DFT results

Task: estimate the GFN1-xTB (tight binding) result for rhombohedral Ga₂PAs [R3m, rhombohedral] (with the lattice vectors of In₂PAs) (remark: without LO-TO splitting).
Answer: highest zone-center phonon frequency 235 cm⁻¹

Q: What does SevenNet-0 (machine-learned potential) give for trigonal GdLuO₃ [P3m1, trigonal] (remark: without LO-TO splitting)?
A: The highest zone-center phonon frequency is 507 cm⁻¹.

Task: estimate the DFT (r2SCAN) result for trigonal Al₂NP [P3m1, trigonal] (pressure: 15 GPa) (remark: without LO-TO splitting).
Answer: highest zone-center phonon frequency 816 cm⁻¹

Task: estimate the DFT (PBE) result for rhombohedral Li₂TaNbO₆ [R3̄, rhombohedral] (biaxial ε_∥ = +1.5%, (0001) plane) (remark: without LO-TO splitting).
Answer: highest zone-center phonon frequency 860 cm⁻¹

Q: What does DFT (PBE) give for rhombohedral CaMgS₂ [R3̄m, rhombohedral] (with the lattice vectors of SrMgS₂) (remark: doubtful; without LO-TO splitting)?
A: The highest zone-center phonon frequency is 365 cm⁻¹.

Q: What does PET-OMAD-S (machine-learned potential) give for rhombohedral CdBe₄S₅ [R3m, rhombohedral] (remark: without LO-TO splitting)?
A: The highest zone-center phonon frequency is 641 cm⁻¹.

Task: estimate the DFT (LDA) result for Ga2AlPAs2 [P3m1] (remark: without LO-TO splitting).
Answer: highest zone-center phonon frequency 419 cm⁻¹

Task: estimate the SevenNet-0+D3(BJ) (machine-learned potential) result for Al8P5As3 [Pm] (remark: without LO-TO splitting).
Answer: highest zone-center phonon frequency 414 cm⁻¹

Task: estimate the DFT (PBEsol) result for trigonal Rh₃Si₂ [P3̄m1, trigonal] (biaxial ε_∥ = +2%, (0001) plane) (remark: without LO-TO splitting).
Answer: highest zone-center phonon frequency 338 cm⁻¹

Task: estimate the PET-MAD-S 1.6+D3(BJ) (machine-learned potential) result for tetragonal Zn₂SeTe [P4̄m2, tetragonal] (uniaxially strained by +2% along [110]) (remark: without LO-TO splitting).
Answer: highest zone-center phonon frequency 201 cm⁻¹

Task: estimate the PBE+D3(BJ) result for InGaNAs [I212121] (remark: without LO-TO splitting).
Answer: highest zone-center phonon frequency 497 cm⁻¹

Experimentally, TiO2 (rutile, P42/mnm) has a highest zone-centre phonon of 826 cm⁻¹ (single crystal, B2g mode).
Q: What does DFT (PBE) give for trigonal TiO₂ [P3₂21, trigonal] (remark: without LO-TO splitting)?
A: The highest zone-center phonon frequency is 953 cm⁻¹.